## orthorhombic Al2AuCa [Cmcm, orthorhombic]
PBEsol results
lowest optical-branch frequency at the BZ center (negative for an imaginary mode): 80.53 cm⁻¹

## tetragonal ordered Cd0.5Hg0.5S (100) [P-4m2, tetragonal], 6.2 Å thick film
HSE06 results
mean nearest-neighbor separation: 2.491 Å
distance between the top and bottom atomic planes of the slab: 4.452 Å
closest atom–atom distance: 2.459 Å

## orthorhombic ordered GaP0.25As0.75 [Amm2, orthorhombic], neutral P_{Ga} (next to 2 As and 2 P), cell size N_atoms = 32
r2SCAN results
avg. 1NN radial relaxation around the defect (+ outward, − inward): 0.060 Å
greatest distance moved by any host atom: 0.088 Å

## trigonal CNb2 (10-10) [P-3m1, trigonal], 5.4 Å thick film
r2SCAN results
remark: doubtful: it includes the strain energy of another functional's geometry
surface energy γ: 3.21 J m⁻²

## monoclinic ordered Si0.5Ge0.3125Sn0.1875 [Cm, monoclinic], Co_{Si} (site 7 of 8), 1/16 substitution
LDA results
N(E) within ~0.4 eV of E_F: 0.173 states/eV per atom

## RuIrNi2Al4 [R-3m], Cu substituting for Ir, 1 in 4
r²SCAN-L results
remark: doubtful: it includes the strain energy of another functional's geometry
substitution energy E_sub: 1.32 eV

## tetragonal PdRh2Ti [P4/mmm, tetragonal]
rev-vdW-DF2 results
N(E) within ~0.4 eV of E_F: 0.837 states/eV per atom

## orthorhombic Ge5MoN8 [Pmma, orthorhombic], dopants on nearby sites
TPSS results
remark: doubtful: it includes the strain energy of another functional's geometry
pair binding energy (negative = bound): -1.623 eV